Calculated properties

When CdGeTeO6 (P312) is calculated with r²SCAN+rVV10, the elastic shear modulus is 63 GPa and the elastic modulus is 164 GPa.
We ran r²SCAN on a (3 1 0)-oriented surface of cubic KB6 (No. 221) and found that its specific surface energy is 1.6 J/m^2.
When orthorhombic La2S3 (No. 62) is calculated with r²SCAN, the elastic shear modulus is 35 GPa and the elastic modulus is 91 GPa.
When a (3 1 1)-oriented surface of cubic Ca6ZrO8 (No. 225) is calculated with r²SCAN, the specific surface energy is 1.4 J/m^2.
We ran r²SCAN+U on trigonal RbVMo2O8 (No. 164) and found that its mean atomic volume is 18 Å3/atom.
We ran r²SCAN on cubic SrMnO3 (No. 221) and found that its magnetic moment is 0.0 μ_B/atom.
We ran r²SCAN on monoclinic Ti16Si31P (No. 5) and found that its theoretical density is 4.14 g cm⁻³, its signed distance to the hull of all other phases (positive above) is 33 meV/atom, its E_coh per atom is 5.18 eV per atom and its DOS(E_F) is 0.33 per eV per atom.
When Mn on the Y site in α-YPS is calculated with r²SCAN, against HSE06's band edges, the donor ionization energy ΔE_D from the conduction band edge is 5.48 eV, the acceptor ionisation energy (E_A − E_V) is 2.47 eV and the trap depth of the deepest defect level, relative to the nearest band edge is 2.47 eV.